Simulation summary

Crystal  Theory  Remark  Result
cementite-type Cr3C (001)/tetragonal NbPd3 (001) interface  r2SCAN+rVV10  -  separation work 5.27 J/m^2; closest atomic contact across the interface 2.39 Å; work function of Cr3C minus that of NbPd3 -0.313 eV
half-Heusler LiZnN (100)/cubic BeS (100) interface, coincidence cell 2  r2SCAN+rVV10  -  separation work 2.69 J/m^2; closest atomic contact across the interface 1.60 Å; interface dipole -1.39 eV
rhombohedral CuFeO2 (11-20)/hexagonal BeO (10-10) interface  r2SCAN+rVV10  -  separation work 0.893 J/m^2; closest atomic contact across the interface 1.66 Å; interface dipole -0.166 eV
cubic BaF2 (111)/monoclinic CaGa4O7 (20-1) interface  r2SCAN+rVV10  -  separation work 0.981 J/m^2; closest atomic contact across the interface 1.91 Å; interface dipole -1.21 eV
orthorhombic BaTiO3 (100)/tetragonal HfO2 (001) interface  r2SCAN+rVV10  -  separation work 1.56 J/m^2; closest atomic contact across the interface 1.92 Å; interface dipole -0.715 eV
cubic SrCl2 (110)/orthorhombic Si2CN4 (100) interface  r2SCAN+rVV10  -  separation work 0.748 J/m^2; closest atomic contact across the interface 2.15 Å; interface dipole -1.77 eV
Pm-3m ZrRu(100) on P63mc GaN(10-10)  r2SCAN+rVV10  this method failed a lab check: work of separation  separation work 3.13 J/m^2
cubic CaF2 (111)/hexagonal PbI2 (0001) [4H polytype] interface  r2SCAN+rVV10  -  separation work 0.178 J/m^2; closest atomic contact across the interface 3.20 Å; interface dipole -0.0421 eV
P4/mmm TiAlN2(001) [rock salt (100)] on R-3c GaF3(11-20)  r2SCAN+rVV10  this method failed a lab check: work of separation  separation work 2.34 J/m^2
cubic RbCl (100)/pyroxene-type BiGaO3 (100) interface  r2SCAN+rVV10  -  separation work 0.372 J/m^2; closest atomic contact across the interface 2.74 Å; interface dipole 0.00643 eV
rutile RuO2 (101)/hexagonal WSe2 (0001) interface  r2SCAN+rVV10  this method failed a lab check: work of separation  separation work 0.461 J/m^2
anti-ThCr2Si2-type La2BiO2 (101)/hexagonal ZnO (11-20) interface  r2SCAN+rVV10  this method failed a lab check: work of separation  separation work 1.32 J/m^2
P42/nmc HfO2(001) on R-3c InBO3(10-14)  r2SCAN+rVV10  -  separation work 1.24 J/m^2; closest atomic contact across the interface 2.07 Å; interface dipole -0.0322 eV
cubic ZrB12 (100)/orthorhombic InGaN2 (010) [wurtzite (10-10)] interface  r2SCAN+rVV10  this method failed a lab check: work of separation  separation work 2.98 J/m^2
fcc Pt (111)/orthorhombic MgB4 (100) interface  r2SCAN+rVV10  this method failed a lab check: work of separation  separation work 3.38 J/m^2
fcc Au (111)/cubic K2PdCl6 (111) interface  r2SCAN+rVV10  this method failed a lab check: work of separation  separation work 0.661 J/m^2
TiO2 (100) (P4_2/mnm)/monoclinic GdNbO4 (010) interface  r2SCAN+rVV10  -  separation work 0.708 J/m^2; closest atomic contact across the interface 1.93 Å; interface dipole 0.617 eV
cubic KCl (100)/orthorhombic GeS (100) interface  r2SCAN+rVV10  -  separation work 0.293 J/m^2; closest atomic contact across the interface 3.18 Å; interface dipole -0.459 eV
Fm-3m CaO(100) on Pnma GeSe(100)  r2SCAN+rVV10  -  separation work 0.548 J/m^2; closest atomic contact across the interface 1.90 Å; interface dipole -1.61 eV
R-3m PdCoO2(01-15) on Pnnm PtO2(110)  r2SCAN+rVV10  this method failed a lab check: work of separation  separation work 2.31 J/m^2
pyrochlore La2Zr2O7 (110)/orthorhombic YAlO3 (100) interface, coincidence cell 2  r2SCAN+rVV10  -  separation work 1.30 J/m^2; closest atomic contact across the interface 1.98 Å; interface dipole -0.429 eV
cubic PbTe (100)/tetragonal SrO2 (001) interface  r2SCAN+rVV10  -  separation work 0.401 J/m^2; closest atomic contact across the interface 3.05 Å; interface dipole 0.322 eV
rhombohedral Ba3As2O8 (01-12)/orthorhombic CsPbBr3 (010) interface  r2SCAN+rVV10  -  separation work 0.570 J/m^2; closest atomic contact across the interface 2.43 Å; interface dipole -1.96 eV
cubic BaF2 (111)/orthorhombic GeSe (001) interface  r2SCAN+rVV10  -  separation work 0.179 J/m^2; closest atomic contact across the interface 2.81 Å; interface dipole -0.105 eV